DFT results

SiGeSb₂Se₆ (R3) was studied in rev-vdW-DF2, where its formation energy from the elements equals -0.3 eV/atom.

Within DFT-PBEsol, neutral antisite Rh on the In sublattice in Nb₂Rh₂InSb (I4̄2d) (24-atom simulation cell) (remark: doubtful: the moment doesn't fit the electron count, so bands are partly filled on this k-mesh) is found to have a net spin magnetization integrated over the cell of 0.969 μ_B and a largest local spin magnetic moment μ_spin of 0.311 μ_B.